Calculated properties

## C9H10As2 (No. 4)
HISS results
calculated lowest direct bandgap: 4.585 eV
hole conductivity effective mass (directional harmonic mean): 4.581 mₑ

## SmAuGe (No. 36), -3% equibiaxial strain in (0001)
GGA-PBEsol results
density of states within about 0.4 eV of the Fermi energy: 2.595 states/eV per atom
maximum atom-resolved spin moment: 5.542 Bohr magnetons
strain energy: 19.36 meV atom⁻¹
average in-plane stress (σxx + σyy)/2 (tensile > 0): -4.704 GPa

## Ca4Hf3O10 (No. 139), same cell size and shape as Sr4Hf3O10
r²SCAN results
hole conductivity effective mass (directional harmonic mean): 1.402 mₑ

## Mg3Cd3S4Se2 (No. 156)
GGA-PBEsol results
second-order elastic constant C13: 41.02 GPa
second-order elastic constant C33: 83.67 GPa
second-order elastic constant C44: 14.31 GPa
Poisson's ratio (Hill): 0.367
aggregate compressional wave velocity VP: 4.467 km s⁻¹
transverse wave speed cT in a polycrystalline solid: 2.046 km s⁻¹